{"compound": "α-cristobalite SiO2(101) with 4.9 single silanols per nm²", "system": "reaction O-Ni(C5H5)* + HCOOH → O-Ni(O2CH)* + CpH (co-reactant's ligand exchange; following O-H* + NiCp2 → O-Ni(C5H5)* + CpH; the grafted Ni is bonded to one O of the surface), 1.63 nm² cell", "method": "rev-vdW-DF2//r2SCAN+rVV10", "remark": "r2SCAN+rVV10 missed its lab check on barriers; a barrierless path may exist; a higher saddle may lie on the way; a spin crossing wasn't calculated; the path ends above the lowest product, and the step's own rise may be far lower", "energetic span δE, max(E_j − E_i) with state j after state i, desorption included [eV]": 2.00}
{"compound": "outward diffusion of H at the Mo(100) surface", "system": "1.3 H atoms/nm², from its most stable site 2.15 to 4.3 Å deep to that up to 2.15 Å deep", "method": "rev-vdW-DF2", "remark": "this method missed its lab check", "zero-point-exclusive overall barrier height [eV]": 0.38, "shift in activation energy due to zero-point vibrations [eV]": -0.04, "frequency factor at 300 °C [s⁻¹]": 1.1e+13}
{"compound": "outward C diffusion at stepped Ru(101̄5)", "system": "1.0 C atoms/nm², from its most stable site 2.15 to 4.3 Å deep to that up to 2.15 Å deep", "method": "RPBE on rescaled rev-vdW-DF2 geometries", "remark": "the same calculation in rev-vdW-DF2 missed its lab check", "zero-point-exclusive overall barrier height [eV]": 1.51}
{"compound": "inward diffusion of P at the Si-terminated Mo3Si(110) surface", "system": "1.5 P atoms/nm², from its most stable site on the surface to that up to 2.15 Å deep", "method": "RPBE on rescaled rev-vdW-DF2 geometries", "remark": "not checked against measurements; the saddle leads to a state with a displaced host atom", "zero-point-exclusive overall barrier height [eV]": 3.04}
{"compound": "F diffusion toward the bulk at the Si-terminated NiSi₂(111) surface", "system": "the most weakly bound atom of an adsorbed layer of 5.9 F atoms/nm² (3 per cell), with the others left on the surface, from its most stable site up to 2.58 Å deep to that 2.58 to 5.16 Å deep", "method": "RPBE on rescaled rev-vdW-DF2 geometries", "remark": "not checked against measurements; a whole plane shifted sideways, so it may depend on the slab's size", "zero-point-exclusive overall barrier height [eV]": 0.93}
{"compound": "chlorinated α-Al₂O₃(0001) with 5.1 terminal Cl and 5.1 bridging OH per nm²", "system": "reaction O-H* + ZrCl4 → O-ZrCl3* + HCl (first ligand exchange), 1.37 nm² cell", "method": "RPBE//r2SCAN+rVV10", "remark": "r2SCAN+rVV10 missed its lab check on barriers; includes a rearrangement after desorption", "overall barrier height including desorption, max(E_j − E_i) over all states i and later states j [eV]": 3.91}
{"compound": "diffusion of O toward the bulk at the Co/Si-terminated CoSi₂(110) surface", "system": "the most weakly bound atom of an adsorbed layer of 4.9 O atoms/nm² (4 per cell), with the others left on the surface, from its most stable site on the surface to that up to 2.15 Å deep", "method": "r2SCAN+rVV10 on rescaled rev-vdW-DF2 geometries", "remark": "not checked against measurements", "zero-point-exclusive overall barrier height [eV]": 3.01}
{"compound": "fluorinated wurtzite ZnO(10-10), with 11.9 F per nm²", "system": "ligand transfer F* + HfCl4 → Cl* + HfFCl3, which hands Cl to a top Zn atom (originally bonded to 4 F and 1 O), 1.34 nm² cell", "method": "ωB97M-V//r2SCAN+rVV10", "remark": "r2SCAN+rVV10 missed its lab check on barriers; a higher saddle may lie on the way; a more strongly bound state lies off this path; the saddle may be that of another motion; the surface is metastable, as it has a lower form", "highest overall barrier between any state and a later state, with the desorption step counted [eV]": 1.61}